Simulation summary

Fe6PtNi (P4/mmm), P4/mmm order with 33% unlike pairs | AM05 | calculated band gap 0.00 eV
V3WSi2C6 (P3m1) | DFT-PBEsol | calculated band gap 0.00 eV